First-principles data

We ran PET-OMat-S (machine-learned potential) on Sc3MnC3 in #63 and found that its lowest optical phonon at the zone centre (negative if imaginary) is 137.0 cm⁻¹. When MnFe2Ni3(110) in #12 (9.3 Å thick) is calculated with MEAM (force field), the surface energy is 2.15 J/m². When Pd2Cu2Ag3 in #8 is calculated with r2SCAN meta-GGA, the density is 10.48 g/cm³, the mean distance to the nearest neighbour is 2.720 Å, the lattice constant a is 8.892 Å, the lattice constant b is 3.836 Å, the lattice constant c is 6.225 Å and the β of the conventional cell is 98.16 °. When a neutral Mn-on-Br antisite (MnBr) in K4MnBr6 in #167 (44-atom simulation cell) is calculated with DFT (PBEsol), the net spin moment of the cell is 24 μB and the largest spin moment on one atom is 4.451 μB. When CuInSeS in Cc is calculated with PBE0-1/3, the energy of mixing from CuInSe2 and CuInS2 in the I-42d structure is 3.376 meV/atom. When In3Al2P3Sb2(010) in #8 (6.3 Å thick) is calculated with DFT (PBEsol), the surface energy is 0.65 J/m². We ran r2SCAN meta-GGA on V2WFe(110) in #225 (4.2 Å thick) and found that its calculated band gap is 0.00 eV. We ran r2SCAN meta-GGA on a Na atom occupying a La lattice site (NaLa) in LaNiO3 in #167 (substituted fraction x = 1/8) and found that its spin polarisation near the Fermi level is 55.49 %. When HfNb11 in #12 is calculated with r2SCAN meta-GGA, the density of states within about 0.4 eV of the Fermi level is 1.366 states/eV per atom. We ran HSE06 hybrid DFT on an In atom occupying a Ru lattice site (InRu) (site 1 of 2) in Ba4Ru3O10 in #64 (substituted fraction x = 1/6) (remark: doubtful: it includes the strain energy of another functional's geometry) and found that its substitution energy is -0.57 eV. When a neutral Al-on-Cu antisite (AlCu) (next to 6 Al and 8 Cu) in Cu4Al3 in #148 (28-atom simulation cell) is calculated with r2SCAN meta-GGA, the density of states within about 0.4 eV of the Fermi level is 0.234 states/eV per atom. When Nb5Mo(010) in #65 (6.8 Å thick) is calculated with SG4, the work function is 4.53 eV.